First-principles data

crystal  system  functional  remark  quadrupole coupling constant C_Q of ¹¹⁵In [MHz]  quadrupolar asymmetry
InGaZnO4 in a low-density amorphous state at 5.53 g/cm³  In atom (bonded to 5 O; to 6 O without the defect; 2.32 Å from the defect) at an O vacancy (charge +2; the missing O was bonded to 2 In, 1 Ga and 1 Zn; nearest metals Ga at 2.2 Å, In at 2.3 Å, In at 2.6 Å, Zn at 3.7 Å and Zn at 3.7 Å)  r²SCAN  such values missed their lab check, which had only other elements; a learned potential made the glass; includes a lasting rearrangement of the glass  123  0.80